Calculated properties

We ran r²SCAN+rVV10 on C6Cl4S6Ru2 in C2/m (P = 2 GPa) and found that its mean atomic volume is 23 Å3/atom.

When GaAl3N2As2 in Cm (-1.5% biaxial strain in the (010) plane) is calculated with r²SCAN, the mean atomic volume is 15 Å3/atom.

We ran HSE06 on TlRbK2Cl4 in P2/m and found that its mean atomic volume is 34 Å3/atom.

We ran HSE06 on SrBi2O6 in P-31m and found that its electron effective mass m* is 0.40 mₑ.

We ran HSEsol on NbMoAlC in P-3m1 and found that its mean density of states in a window of roughly ±0.2 eV centred on EF is 0.317 states/eV per atom.

We ran r²SCAN on La2Lu2Ge2O in I4/mmm and found that its ΔHf is -1.6 eV per atom.

When Ca2WInO6 in Fm-3m (at 8 GPa) is calculated with r²SCAN, the mean atomic volume is 13 Å3/atom.

We ran HSE06 on Ti2NbMo3 in R-3m and found that its lowest zone-center optical phonon frequency (negative if imaginary) is 162.8 1/cm.

When FePd3Au in Cmcm is calculated with EAM (force field), the K0 is 187 GPa.

When trirutile Ta2VO6 (+3% isotropic strain within the (001) plane) is calculated with r²SCANh (remark: not the ground state), the absorption edge at α = 10 μm⁻¹ is 1.911 eV, the reflectance at 589 nm is 23.89 %, the optical constant n at 589 nm is 2.732, the extinction coefficient at 589 nm is 0.656, the optical constant n at 193 nm is 2.383 and the extinction coefficient at 193 nm is 1.181.

We ran SCAN on PdAu2Sn4 in R-3m and found that its mean density of states in a window of roughly ±0.2 eV centred on EF is 0.408 states/eV per atom.

We ran v2-sregTM on TiMoMn4 in F-43m (-0.8% isotropic strain within the (001) plane) (remark: doubtful: the average over energy may be far from the value at the Fermi level itself, and can even change the other way) and found that its mean density of states in a window of roughly ±0.2 eV centred on EF is 1.502 states/eV per atom.

We ran PBEsol on Co3Pd8 in C2/m and found that its total magnetic moment per atom is 0.8 μB/atom.

We ran WC on CsMoSO6 in P312 (remark: doubtful: it includes the strain energy of another functional's geometry) and found that its ΔHf is -1.5 eV per atom.

We ran BLYP on BaAgPSe4 in I-4 and found that its calculated minimum vertical band gap is 1.760 eV.

When TaNb5C3Te6 in Cm is calculated with HSE06+D3(BJ), the mean atomic volume is 19 Å3/atom.

We ran HSE06 on SrCaO4 in C2 and found that its calculated minimum vertical band gap is 5.600 eV.

We ran r²SCAN+rVV10 on Rh3Ni3Ru2Al8 in P4/mmm (P4/mmm order with 50% unlike pairs) and found that its mean density of states in a window of roughly ±0.4 eV centred on EF is 0.324 states/eV per atom.

We ran PBEsol on Mg3Al2P4 in C2/c (P = 6 GPa) and found that its median energy of optical excitations is 4.285 eV.

When M-fergusonite lutetium orthoniobate (+3% isotropic strain within the (001) plane) is calculated with GAM, the calculated energy gap is 3.8 eV.

We ran PBEsol+SOC on UCu2P2O10 in C2/m (+2% isotropic strain within the (010) plane) and found that its total magnetic moment per atom is 0.0 μB/atom.

When BaSnBi2 in Cmcm (+1% isotropic strain within the (100) plane) is calculated with r²SCAN, the distance from Ba to its farthest first-shell neighbor is 4.407 Å and the εzz (z normal to the (100) plane) is -1.407 %.

We ran PBEsol on YCuO3 in R-3c and found that its optical constant n at 589 nm is 1.936, its optical constant n at 193 nm is 2.703 and its extinction coefficient at 193 nm is 0.934.

We ran PBEsol on CsHgN3O6 in R3 and found that its ΔHf is -0.6 eV per atom.